- ordered GaSe<sub>0.5</sub>S<sub>0.5</sub> in R3m, strained +1.12% in shear between [1-100] and [0001]: r²SCAN+D3(BJ) (remark: doubtful) electron effective mass 0.40 m0
- Sc<sub>2</sub>LuAlO<sub>6</sub> in P-6m2, at 6 GPa: DFT (PBEsol) electron effective mass 0.57 m0
- In<sub>2</sub>Ga<sub>2</sub>AlP<sub>5</sub> in R3m: DFT (PBE) electron effective mass 0.09 m0
- scandium aluminate in R32: DFT (PBE) electron effective mass 1.85 m0
- YGaN2 in P3m1: DFT (PBEsol) electron effective mass 0.34 m0
- tetragonal PbTiO3 in P4mm, +0.8% biaxial strain in the (110) plane: DFT (LDA) (remark: doubtful) electron effective mass 0.73 m0
- YAlGa<sub>2</sub>N<sub>4</sub> in I-4: DFT (PBEsol) electron effective mass 0.25 m0
- Na<sub>2</sub>La<sub>2</sub>Si<sub>3</sub>O<sub>10</sub> in I4/mmm: DFT (r2SCAN) electron effective mass 1.24 m0
- AlB<sub>2</sub>P<sub>3</sub> in P3m1: GLLB-SC (remark: doubtful) electron effective mass 0.40 m0
- beta-silicon nitride in P6<sub>3</sub>/m, uniaxial [0001] strain of +0.8%: DFT (PBE) electron effective mass 0.50 m0 [expt.: Si3N4 (amorphous): electron mass 0.5 m_e (film, approximate value)]
- ordered Sn<sub>0.25</sub>Ge<sub>0.75</sub>Se in Pm, strained +2.25% in shear between [010] and [001]: DFT (LDA) electron effective mass 0.17 m0
- SbTiNbO<sub>6</sub> in P-1, biaxial ε<sub>∥</sub> = +1%, (001) plane: DFT (PBEsol) (remark: doubtful) electron effective mass 1.79 m0
- Li<sub>4</sub>NCl in R-3m, biaxial ε<sub>∥</sub> = -1%, (0001) plane: DFT (PBE) electron effective mass 0.40 m0
- YScInN<sub>3</sub> in P3m1: DFT (LDA) electron effective mass 0.47 m0
- CdZnW<sub>2</sub>O<sub>8</sub> in P2, ε = +3% along [010], all other strain components zero: DFT (LDA) electron effective mass 1.64 m0
- ordered W<sub>0.5</sub>Mo<sub>0.5</sub>O<sub>3</sub>, sheet, in-plane uniaxial ε = +2%, ⊥ shortest lattice translation: DFT (PBE) electron effective mass 0.68 m0
- In<sub>3</sub>Ga<sub>2</sub>ScN<sub>6</sub> in P3m1: DFT (PBE) electron effective mass 0.09 m0
- GaScAl<sub>2</sub>O<sub>6</sub> in R3: DFT (LDA) electron effective mass 0.45 m0
- ZnCdSc4Se8 in C2, on the lattice of ZnCdIn4Se8: DFT (PBEsol) electron effective mass 1.29 m0
- silver phosphate in C2/c, biaxial ε<sub>∥</sub> = +2%, (010) plane: DFT (PBE) electron effective mass 0.59 m0
- ScInAlN<sub>3</sub> in P3m1: DFT (PBE) electron effective mass 0.55 m0
- wurtzite CdSe in P63mc, at 6 GPa: DFT (PBE) electron effective mass 0.08 m0 [expt.: CdSe (wurtzite, P63mc) at ambient pressure: electron mass 0.13 m_e (300 K)]
- rutile germanium dioxide, biaxial ε<sub>∥</sub> = -3%, (001) plane: LAK electron effective mass 0.26 m0
- ordered In<sub>0.8</sub>Al<sub>0.2</sub>N in C2/m, under biaxial strain of +2% in the (001) plane, other dimensions fixed: DFT (PBEsol) (remark: doubtful: the gap is so narrow that the bands may be inverted) electron effective mass 0.08 m0
- WMoS<sub>2</sub>Se<sub>2</sub> in Pm, biaxial ε<sub>∥</sub> = -1.5%, (001) plane: GFN1-xTB (tight binding) (remark: doubtful) electron effective mass 0.79 m0
- Y2HfTiO7 in Cm, -3% biaxial strain in the (010) plane: LDA+U electron effective mass 2.53 m0
- HfNb<sub>2</sub>GeO<sub>8</sub> in Cm: DFT (r2SCAN) (remark: doubtful) electron effective mass 1.00 m0
- LuAlP<sub>2</sub> in P3m1: DFT (PBEsol) electron effective mass 0.48 m0
- Y<sub>2</sub>GeSiO<sub>7</sub> in Cm, uniaxial [001] strain of +3%: DFT (LDA) electron effective mass 0.47 m0
- SnHfSiO6 in P2, -1.5% uniaxial strain along [010]: DFT (PBEsol) electron effective mass 0.82 m0
- CaFCl in P4/nmm, biaxial ε<sub>∥</sub> = -0.75%, (001) plane: DFT (LDA) electron effective mass 0.59 m0
- ordered Ge<sub>0.5</sub>Si<sub>0.5</sub>O<sub>2</sub> in F-43m: PBE+rVV10L electron effective mass 0.47 m0